Calculations on Ga3P2As (I-4m2) with PET-OMAD-S (machine-learned potential) yield a bulk modulus of 73 GPa.